Simulation summary

| compound | case | method | remark | quadrupole coupling C_Q of ¹⁷O [MHz] | field-gradient asymmetry η |
|---|---|---|---|---|---|
| amorphous InGaZnO4 | O atom (bonded to 1 In, 1 Ga and 2 Zn; 3.05 Å from the defect) at an O vacancy holding two H (charge +2; as one H on metal and a hydroxyl; the missing O was bonded to 3 In; nearest metals In at 2.0 Å, In at 2.1 Å, In at 2.3 Å, Zn at 3.1 Å and In at 3.2 Å) | r²SCAN | such values missed their lab check; a learned potential made the glass | -1.50 | 0.86 |